Computed values

Fe1 Mn2 Ni2 Pd1 (#99) / r2SCAN+rVV10 / calculated electronic band gap: 0.00 eV
MnFe2Ni (P-6m2), neutral Mn vacancy, 36-atom cell / r²SCAN / mean radial displacement of the defect's first coordination shell (positive outward): 0.005 Å / largest host-atom relaxation distance: 0.046 Å
Br3 Cl1 Mg1 Rb2(100) (#71), 7.5-Å-thick slab / HSE / E_vac − E_CBM: 1.79 eV
Ag1 Al2 Pd6 (#69) / MS2 (remark: doubtful: it includes the strain energy of another functional's geometry) / enthalpy of formation: -0.54 eV per atom
hafnium(IV) oxide(001) (#60), 10.4-Å-thick slab / HSEsol+SOC / E_vac − E_CBM: 2.50 eV [measured: HfO2 (phase not stated): electron affinity = 2.5 eV]
Al2 Mg1 O6 Ti1 (#146), P replacing O (P_O) (site 1 of 2), 1 out of 24 / GGA-PBEsol / substitution energy: 8.56 eV
As3 Ga7 P3 Sb1 (#8) / GGA-PBEsol (remark: doubtful: it relaxed to a cell whose proportions differ from the given one's by over 8%) / calculated E_LUMO − E_HOMO: 0.000 eV
C1 Sc1 Te1 Y1(112̄0) (#186), 5.5-Å-thick slab / GAM / calculated electronic band gap: 0.44 eV
B2 Bi2 Rh6 Sn3 (#189), Ag replacing Rh (Ag_Rh), 1 out of 12 / TM (remark: doubtful: it includes the strain energy of another functional's geometry) / substitution energy: 1.78 eV
L12 Fe₃Ga, Co replacing Ga (Co_Ga), 1 out of 8 / PBEsol+DMFT / maximum PM-phase persistent d-shell moment: 1.658 μ_B / maximum short-time (τ = 0) d-shell moment: 2.260 μ_B
Bi1 In1 Se2 (#160), neutral interstitial Bi (Biᵢ), supercell size: 28 atoms, reference: pure elements / WC (remark: doubtful: it includes the strain energy of another functional's geometry) / defect formation enthalpy ΔH_f: 0.64 eV
Al1 Mn2 Si1(110) (#123), 4.1-Å-thick slab / r²SCAN / net magnetization: 1.62 μB/atom
Ga1 Mg1 Pd1, thin (101̄0)-oriented layer, roughly 8 angstroms thick, using the ordered phase's crystallographic axes, outermost gallium atoms replaced by indium / MS0 / density of electronic states g(E) within roughly 0.2 eV on either side of the Fermi level: 0.437 states/eV per atom
Ag1 Au1 Ca4 N2(010) (#38), 7.0-Å-thick slab / r²SCAN / average nearest-neighbor distance: 2.393 Å / geometric slab thickness excluding atomic radii: 5.655 Å / minimum atomic pair distance r_min: 2.189 Å
chromium disulfide (#160), P replacing S (P_S) (site 1 of 2), 1 out of 32 / HSE06+D3(BJ) (remark: doubtful: it includes the strain energy of another functional's geometry) / substitution energy: 1.83 eV
Fe4Pt2Pd3 (C2/m), (100) surface, 8.0 Å film / r2SCAN+rVV10 / net magnetization: 1.66 μB/atom
Al2 C5 Hf2 Si2 (#160), Cd replacing Al (Cd_Al) (3-fold site), 1 out of 8 / HSE / density of electronic states g(E) within roughly 0.4 eV on either side of the Fermi level: 0.114 states/eV per atom
Al12 V1 (#204) / PET-OMat-S (machine-learned potential) / shear modulus (VRH average): 42.52 GPa / Young's modulus (Voigt–Reuss–Hill average): 108.2 GPa / elastic modulus C11: 132.3 GPa / elastic modulus C12: 52.98 GPa / elastic modulus C44: 44.54 GPa / Poisson's ratio (Voigt–Reuss–Hill average): 0.273
Ta2RuN3 (P-62m), (10-10) surface, 8.9 Å film / r²SCAN / electron work function: 4.74 eV
BaHfN2 (P4/nmm), Si substituting for N (6-fold site), 1 in 16 / optB88-vdW (remark: doubtful: the moment doesn't fit the electron count, so bands are partly filled on this k-mesh) / total spin magnetic moment of the cell: 0.860 μ_B / largest local magnetic moment (spin contribution): 0.501 μ_B
Ni4 Pt7 (#2) / SevenNet-0 (machine-learned potential) (remark: without LO-TO splitting) / highest optical phonon frequency at Γ: 197 1/cm
Pd3 Zr1 (#139), neutral Pd-on-Zr antisite (Pd_Zr), 32-atom cell, Zr-rich growth conditions / HSE (remark: doubtful: it includes the strain energy of another functional's geometry) / defect formation enthalpy ΔH_f: 4.07 eV
Au5Cu3 (Cmmm), Ni substituting for Au (site 1 of 3), 1 in 20 / HSE / substitution energy: 0.39 eV
Ba1 Ga2 Pd2 Y1 (#164) / GGA-PBEsol / lowest optical phonon frequency at Γ (imaginary shown as negative): 54.10 1/cm
Cu1 Sr2 (#139) / PET-OMAD-S (machine-learned potential) (remark: without LO-TO splitting) / highest optical phonon frequency at Γ: 124 1/cm
Ru5 Sc6 Sn1 (#12), Lu replacing Sc (Lu_Sc) (9-fold site), 1 out of 12 / PET-MAD-S 1.6 (machine-learned potential) / substitution energy: 0.34 eV
Fe9AlGa2 (P-3m1) / r²SCAN / density: 7.665 g/cm^3 / average nearest-neighbor distance: 2.573 Å / a: 5.151 Å / lattice parameter c: 6.308 Å / mean nearest-neighbour (NN) distance of gallium for a coordination number of 12: 2.576 Å / mean nearest-neighbour (NN) distance of aluminum for a coordination number of 12: 2.575 Å
Au1 Zn1 (#198) / r²SCAN / a: 5.027 Å / density: 13.72 g/cm^3 / average nearest-neighbor distance: 2.665 Å / minimum atomic pair distance r_min: 2.665 Å
Cu1 Hf1 Pd2 (#59) / MS-B86bl / density of electronic states g(E) within roughly 0.4 eV on either side of the Fermi level: 0.402 states/eV per atom
Hf1 N2 Sc2 (#166), Y replacing Sc (Y_Sc), 1 out of 14 / r2SCAN+rVV10+SOC (remark: doubtful: it includes the strain energy of another functional's geometry) / substitution energy: 0.59 eV
Cs2Li2HfSe4 (C222), neutral Li-on-Hf antisite, 36-atom cell / GGA-PBEsol / total spin magnetic moment of the cell: 3 μ_B / largest local magnetic moment (spin contribution): 0.399 μ_B
Ge1 O4 Ra2(001) (#139), 13.3-Å-thick slab / r²SCAN / γ_surf: 0.27 J/m^2